O_i near the amorphous-Al2O3/β-Ga2O3(-201) heterointerface, 0.7 Å into the β-Ga2O3 from interface 1, bonded to 1 Al + 1 Ga + 1 O at charge +1, bonded to 3 Al at charge -2; r2SCAN (remark: one site in one model; a metastable level in HSE06; the defect moves or rebonds away from this site; its depth differs with its charge; the same calculation in HSE06 missed its lab check); transition level above valence band of β-Ga2O3 (0/-1) 2.16 eV; transition level above valence band of β-Ga2O3 (-1/-2) 2.12 eV